Calculated properties

baddeleyite-type hafnium dioxide, nickel atom occupying a hafnium lattice site, charge-state-specific ground-state geometry / r²SCAN (remark: the supercell may bias an open shell's anisotropy; not checked against measurements) / lowest diagonal component of the elastic dipole tensor in its principal axes, for charge state -2 and a Fermi level at the valence band edge (positive if it swells the crystal): -4.4 eV / P2 (principal elastic dipole components ordered P1 ≤ P2 ≤ P3, positive = expansive), q = -2, EF = E_VBM: 1.0 eV / P_max(q = -2, EF = E_VBM), largest eigenvalue of the elastic dipole tensor (positive = expansion): 8.0 eV
4H-carborundum (space group #186), carbon interstitial, charge-state-specific ground-state geometry / DD-r2SCAN (remark: the spin is unsure; not checked against measurements) / lowest eigenvalue of the elastic dipole tensor in charge state 0 (positive for lattice expansion): 11.4 eV / intermediate eigenvalue of the elastic dipole tensor in charge state 0 (positive for lattice expansion): 13.8 eV / largest principal value of the elastic dipole tensor in charge state 0 (positive for lattice expansion): 32.9 eV
elemental silicon-I, platinum interstitial, charge-state-specific ground-state geometry / r²SCAN / lowest diagonal component of the elastic dipole tensor in its principal axes, for charge state +1 and a Fermi level at the valence band edge (positive if it swells the crystal): 6.1 eV / P2 (principal elastic dipole components ordered P1 ≤ P2 ≤ P3, positive = expansive), q = +1, EF = E_VBM: 9.5 eV / P_max(q = +1, EF = E_VBM), largest eigenvalue of the elastic dipole tensor (positive = expansion): 11.6 eV